Computed values

WC gives K2SeI4 [I4/mmm, tetragonal] (remark: doubtful: it includes the strain energy of another functional's geometry) a formation enthalpy of -1.00 eV per atom.

RPA@r²SCAN predicts that TiLi2 [P6/mmm, hexagonal] has a formation enthalpy of 0.39 eV per atom.

TPSS gives CsCuCdTe2 [Cmme, orthorhombic] (remark: doubtful: it includes the strain energy of another functional's geometry) a formation enthalpy of -0.49 eV per atom.

rVV10 predicts that TiRh4Al3 [I4/mmm, tetragonal] has a formation enthalpy of -1.00 eV per atom.

DFT (LDA) gives Cs2TaOI4Br [I4mm, tetragonal] (remark: doubtful: it includes the strain energy of another functional's geometry) a formation enthalpy of -1.63 eV per atom.

DFT-PBEsol predicts that CaHg4S3Te2 [R3m, rhombohedral] has a formation enthalpy of -0.35 eV per atom.

SevenNet-0 (machine-learned potential) gives Ba3B2Sn3O12 [P-62m, hexagonal] a formation enthalpy of -2.32 eV per atom.

RPA@r²SCAN gives TaSiP [P4/nmm] a formation enthalpy of -0.64 eV per atom.

r²SCAN+rVV10 gives SrCaAuSb [F-43m] a formation enthalpy of -1.03 eV per atom.

DFT (LDA) gives LiO8 [C2/m, monoclinic] a formation enthalpy of -0.66 eV per atom.

DFT-PBEsol predicts that AgSc4Zr [P4/mmm, tetragonal] has a formation enthalpy of -0.07 eV per atom.

rVV10 predicts that MnFeO3 [R3, rhombohedral] (remark: doubtful: it includes the strain energy of another functional's geometry) has a formation enthalpy of -1.62 eV per atom.